Simulation summary

## Sn3SeS2 (Immm, orthorhombic)
r2SCAN+rVV10 results
ε_2 at 3 eV excluding the intraband (Drude) term: 21
ε_2 at 5 eV excluding the intraband (Drude) term: 5.7

## Y2MgFeC (P4/mmm, tetragonal)
DFT-r2SCAN results
ε_2 at 0.5 eV excluding the intraband (Drude) term: 40
ε_2 at 0.75 eV excluding the intraband (Drude) term: 30
ε_2 at 1 eV excluding the intraband (Drude) term: 16
ε_2 at 1.25 eV excluding the intraband (Drude) term: 12
ε_2 at 1.5 eV excluding the intraband (Drude) term: 13
ε_2 at 2 eV excluding the intraband (Drude) term: 19